At the optB88-vdW//rev-vdW-DF2 level, the dissociation of adsorbed HCOOH into adsorbed CHOH and O on Cl-precovered Mo(110) (5.3 Cl atoms per nm²) (cell cross-section 1.12 nm^2) (remark: the same calculation in rev-vdW-DF2 missed its lab check on clean surfaces' barriers; the barrier may be too high, as the path starts above the reactants' lowest state; the layer rearranges into a higher form than its reference, and a lower one may exist; any barrier to entering the layer is left out) shows a transition-state energy referenced to the vapor-phase reactant of -0.74 eV. At the rev-vdW-DF2 level, the elementary step Al(CH3)3* → Al(CH3)2* + CH3* on Ru(0001) at an Al precoverage of 13.8 nm⁻² (cell cross-section 1.02 nm^2) (remark: this method missed its lab check on clean surfaces' barriers; the surface itself rearranges) shows a transition-state energy referenced to the vapor-phase reactant of -0.46 eV. According to RPBE//rev-vdW-DF2, the reaction Rh(acac)(cod)* → Rh(CH3C(O)CHC(CH2)O)(cod)* + H* on Rh(111) precovered with 2.5 CH3 per nm² (1.57 nm² cell, acac: acetylacetonate, cod: 1,5-cyclooctadiene) (remark: the search may have missed a lower arrangement of the layer; any barrier to entering the layer is left out) has a transition-state energy referenced to the vapor-phase reactant of 0.90 eV. According to rev-vdW-DF2, I loss from TiI4* to form TiI3* and I* on the Si-terminated (111) facet of C54-type TiSi2 already bearing 17.6 Ti adatoms per nm² (cell cross-section 1.36 nm^2) (remark: this method missed its lab check on clean surfaces' barriers) has a transition-state energy referenced to the vapor-phase reactant of -6.28 eV. At the rev-vdW-DF2 level, AlHCl2(ads) → AlCl2(ads) + H(ads) on the Ir(111) surface (remark: this method missed its lab check) shows a transition-state energy referenced to the vapor-phase reactant of -2.91 eV. According to optB88-vdW//rev-vdW-DF2, the reaction H2O* → OH* + H* on Si-terminated tetragonal MoSi2(112) precovered with 7.3 O per nm² (1.24 nm² cell) (remark: the same calculation in rev-vdW-DF2 missed its lab check on clean surfaces' barriers; the layer has a lower arrangement that the search missed; the barrier may be too high, as the path starts above the reactants' lowest state; the surface itself rearranges; counts from the reactant's rearranged layer; the top may be too high, as its layer is in a higher form than the reactant's; may include a further rebuilding of the surface; any barrier to entering the layer is left out) has a transition-state energy referenced to the vapor-phase reactant of 0.00 eV.